We ran r2SCAN+D4 on ThZrIr2Sb2 (thorium zirconium iridium antimonide) [Pmn2_1] and found that its calculated density is 11.38 g cm⁻³.

When defect chalcopyrite CdAl2S4 [I-4] is calculated with r²SCAN, the calculated density is 3.07 g cm⁻³, the signed distance to the hull of all other phases (positive above) is -42 meV/atom and the atomisation energy per atom is 4.03 eV/atom. Measurements on CdAl2S4 (I-4) find a density of 3.06 g/cm³ (thiogallate).

When Cs2SiSe3 [C2/m] is calculated with r2SCAN+rVV10, the calculated density is 4.06 g cm⁻³, the signed distance to the hull of all other phases (positive above) is -34 meV/atom and the atomisation energy per atom is 3.60 eV/atom.

When GdRuC (gadolinium ruthenium carbide) [P-6m2] is calculated with r²SCAN, the calculated density is 9.46 g cm⁻³, the signed distance to the hull of all other phases (positive above) is 284 meV/atom, the atomisation energy per atom is 6.05 eV/atom and the total density of states (TDOS) at EF is 0.72 per eV per atom.

We ran PBE on intermetallic HfMo2 [Fd-3m] and found that its calculated density is 11.32 g cm⁻³, its signed distance to the hull of all other phases (positive above) is -115 meV/atom, its atomisation energy per atom is 6.51 eV/atom and its total density of states (TDOS) at EF is 0.51 per eV per atom. Experimentally, HfMo2 (phase not stated) has a density of 11.5 g/cm³ (approximate).

When intermetallic ThPa3 [Pm-3m] is calculated with PBE, the calculated density is 14.38 g cm⁻³, the atomisation energy per atom is 6.72 eV/atom and the total density of states (TDOS) at EF is 1.84 per eV per atom.

When ZnZrTa2O8 [P2] is calculated with r²SCAN, the calculated density is 7.67 g cm⁻³, the signed distance to the hull of all other phases (positive above) is 7 meV/atom and the atomisation energy per atom is 6.84 eV/atom.

We ran r²SCAN on LuSc(PO4)2 [I-4m2] and found that its calculated density is 5.16 g cm⁻³, its signed distance to the hull of all other phases (positive above) is 10 meV/atom and its atomisation energy per atom is 6.36 eV/atom.